First-principles data

Within DFT (r2SCAN), G-phase Nb6Co16Ge7 is found to have a C11 of 357 GPa, a C12 of 134 GPa and a C44 of 109 GPa.
Within DFT (r2SCAN), Mg2AuIn2 (I4/mmm) (remark: elastically unstable) is found to have a C11 of 81.0 GPa, a C12 of 37.0 GPa, a C13 of 40.3 GPa, a C33 of 71.5 GPa, a C44 of -48.4 GPa and a C66 of 28.5 GPa.
Rh2GeSb (P21/m) was studied in DFT (r2SCAN), where its C11 equals 296 GPa, its C12 equals 124 GPa, its C13 equals 118 GPa, its C22 equals 229 GPa, its C23 equals 119 GPa and its C33 equals 215 GPa.
strontium manganese nitride (Sr2MnN3) (P-1) was studied in DFT (r2SCAN), where its C45 equals -1.0 GPa, its C46 equals -0.3 GPa and its C56 equals -7.5 GPa.